Simulation summary

PBEsol gives antimony at the germanium position (Sb_Ge) in a sheet of GeTiO3 (1 in 6) a substitution energy of 0.90 eV.
PBEsol predicts that the (10-10) face of wurtzite aluminum antimonide [P6_3mc] (7.5 Å film) has an electron affinity χ of 3.91 eV. When AlSb (zincblende, F-43m) is measured, the electron affinity is 3.65 eV.
PBE predicts that FeTeS [Pmn21] has an average volume per atom of 17.4 Å³/atom.
PBE predicts that a neutral gallium vacancy (V_Ga) (site 2 of 2) in In3Ga2As5 [Cm] (30-atom cell, from the pure elements) has a ΔEf of 3.14 eV.
PBEsol gives a neutral oxygen vacancy (V_O) in Sr2TiMnO6 [Fm-3m] (40-atom cell, from the pure elements) (remark: not the ground state) a ΔEf of 3.58 eV.
WC predicts that the (11-20) face of In2GaAs2Sb [P3m1] (6.5 Å film) has a theoretical E_gap of 0.36 eV.
PBE gives the (111) face of L12 PtNi3 [Pm-3m] (6.3 Å film) a workfunction of 5.15 eV.
PBEsol gives TaRu3 [Pm-3m] a lattice constant a of 3.855 Å.
PBE predicts that La2AlGaSe6 [R3] has an average volume per atom of 32.3 Å³/atom.
r2SCAN predicts that the (11-20) face of Zn5SeTe4 [R3m] (4.2 Å film) has an average distance from each atom to its closest neighbor of 2.511 Å, an extent of the slab's atomic coordinates along the surface normal of 2.675 Å and a shortest interatomic distance of 2.376 Å.
SCAN gives the (001) face of face-centered cubic lithium metal (19.4 Å film) a N(E) within ~0.2 eV of EF of 0.458 states/eV per atom.
r2SCAN gives bismuth at the silicon position (Bi_Si) in β-yttrium pyrosilicate [C2/m] (1 in 6) a total magnetic moment per cell of 1 μ_B and a largest atomic spin magnetic moment of 0.328 μ_B.
PBEsol gives In3PAsSb [P3m1] a lattice constant a of 4.356 Å, a c-axis lattice parameter of 10.71 Å, a D_calc of 5.400 g/cm^3, an average distance from each atom to its closest neighbor of 2.622 Å and a shortest interatomic distance of 2.557 Å.
PBE gives the (001) face of RuFe2 [Fmmm] (18.7 Å film) a magnetic moment per atom of 1.95 μB/atom.
r2SCAN gives Cd6S5Te [P1] a lattice constant a of 4.252 Å, a b-axis lattice constant of 8.108 Å, a c-axis lattice parameter of 10.07 Å, a D_calc of 4.947 g/cm^3, an average distance from each atom to its closest neighbor of 2.570 Å and a mean nearest-neighbour (NN) distance of tellurium for a coordination number of 4 of 2.776 Å.
PBEsol gives the (001) face of NaLiV2O6 [C2/c] (5.4 Å film) a VBM depth below vacuum of 7.13 eV.
LDA predicts that the (110) surface of half-Heusler ScNiSb [F-43m] (14.9 Å film) has a VBM depth below vacuum of 3.85 eV.
PBE predicts that the (010) face of BaZrFe4P4 [C2/m] (3.8 Å film) (remark: doubtful) has a N(E) within ~0.2 eV of EF of 1.535 states/eV per atom.
PBEsol predicts that the (11-20) surface of PbSnO2 [R3m] (3.8 Å film) (remark: doubtful: it includes the strain energy of another functional's geometry) has a surface energy per unit area of 0.01 J m-2.
r2SCAN gives a neutral silicon vacancy (V_Si) in silica (SiO2) [Imma] (36-atom cell) a total magnetic moment per cell of 4 μ_B and a largest atomic spin magnetic moment of 0.745 μ_B.
r2SCAN predicts that a nanosheet of Sb2Ge3O9 has a VBM depth below vacuum of 6.68 eV.
PBE predicts that AgInAsI [R3m] has a theoretical Eg (direct) of 0.209 eV.
r2SCAN gives a neutral silicon vacancy (V_Si) (next to 4 Ge, 1 Si and 5 W) in W3Ge2Si4 [I4/mmm] (36-atom cell, from the pure elements) (remark: doubtful: it includes the strain energy of another functional's geometry) a ΔEf of 1.74 eV.
SevenNet-0 (machine-learned potential) predicts that the (001) face of lead(II) fluoride (PbF2) [P4_12_12] (6.0 Å film) (remark: doubtful) has a surface energy per unit area of 0.31 J m-2.